Compound, Space group, Case, Theory, Remark, Result
monoclinic hafnium oxide, P2_1/c, "H in an interstitial position adjacent to Ta at the Hf position, charge -1, spin 1/2, about C1 symmetry, nucleus: Hf with 7 O at 2.07 to 2.25 Å, 3.49 Å from the atom with the most spin", PBEsol on HSE06 geometries, -, net unpaired spin inside the atomic Voronoi polyhedron 0.019 electrons
N2H4* → NH2NH* + H* on Ir(211) at a MeCp precoverage of 1.6 nm⁻², -, 1.82 nm² cell, r2SCAN+rVV10//rev-vdW-DF2, the same calculation in rev-vdW-DF2 missed its lab check on clean surfaces' barriers; the clean surface's cell may differ in width, ΔE_TS relative to the clean surface (gas-phase reference for both) 0.34 eV